CaMoO3 (Pnma) / r²SCAN+U+rVV10 / B<sub>0</sub> 182 GPa
ZrTiPd (Amm2), (311) surface / r²SCAN / γ<sub>surf</sub> 1.81 J/m²
Sm<sub>2</sub>Li<sub>2</sub>Si<sub>3</sub> (Cmcm, No. 63) / time-dependent LDA / main peak position of the TDDFT energy-loss function 15.1 eV
(010)-oriented GaFeMn<sub>14</sub> surface (Cmmm, No. 65) / r²SCAN / γ<sub>surf</sub> 1.53 J/m²
AlHg<sub>2</sub>CuTe<sub>4</sub> (Pmn2<sub>1</sub>, No. 31) / r²SCAN / shear modulus 19 GPa / modulus of elasticity in tension 49 GPa
Bi<sub>3</sub>O<sub>2</sub>S<sub>3</sub> (C2/m, No. 12) / r²SCAN+rVV10 / density 7.64 g cm⁻³ / E<sub>coh</sub> 3.66 eV atom⁻¹
FeW (Pm-3m, No. 221) / r²SCAN / density 14.59 g cm⁻³ / decomposition energy (negative if stable) 243 meV/atom / E<sub>coh</sub> 6.07 eV atom⁻¹ / density of states at the Fermi energy 0.48 per eV per atom
Sr2In2SnS7 (P21/m) / r²SCAN+rVV10 / computed minimum direct band gap 1.13 eV
HgSb<sub>2</sub> (I4<sub>1</sub>22, No. 98) / r²SCAN+rVV10 / formation energy from the elements 0.07 eV atom⁻¹
AlSr<sub>2</sub>SbO<sub>6</sub> (Fm-3m, No. 225) / r²SCAN+rVV10 / volume 11.6 Å³/atom
MgIn2Te4 (I-4) / ensemble Monte Carlo (on r²SCAN's valleys corrected by HSE06) / percentage fall in electron velocity from its maximum on doubling the field 19 % / electron v<sub>d</sub>,max 0.78 10⁷ cm/s / electric field to reach 90% of the maximum electron drift velocity 13 kV/cm / Monte Carlo electron mobility along the field 670 cm²/(V s) / average electron energy at 100 kV/cm 0.277 eV / electron v<sub>avg</sub> from x = 0 to 50 nm under an applied field of 100 kV/cm 0.81 10⁷ cm/s
Ti<sub>7</sub>HfN<sub>8</sub> (Fm-3m, No. 225) / r²SCAN / density 6.64 g cm⁻³ / decomposition energy (negative if stable) 19 meV/atom / E<sub>coh</sub> 6.76 eV atom⁻¹ / density of states at the Fermi energy 0.43 per eV per atom
GaAgSiO<sub>4</sub> (R3c, No. 161) / r²SCAN, for one domain at 0 K / absolute value of the piezoelectric charge constant d<sub>33</sub> along the c axis 5.9 pC/N
(101)-oriented Zn<sub>2</sub>AsI surface (I-42d, No. 122) / r²SCAN / γ<sub>surf</sub> 0.30 J/m²
In<sub>3</sub>IrSc<sub>4</sub> (Im-3m, No. 229) / r²SCAN / formation energy from the elements -0.61 eV atom⁻¹
InBa<sub>3</sub>N (C2/m, No. 12) / Boltzmann equation in r²SCAN (remark: without scattering by electrons or spins; metallic, and in good metals electrons carry most of the heat; the lattice part leaves out scattering by electrons, so may be too high) / maximum-to-minimum directional phonon thermal conductivity ratio at 300 K from the r²SCAN functional 3.67 / r2SCAN phonon thermal conductivity κ<sub>ph</sub> in the direction of poorest heat conduction at 300 K 0.59 W/m·K / average lattice thermal conductivity at 300 K from the Boltzmann transport equation with r2SCAN 1.14 W/m·K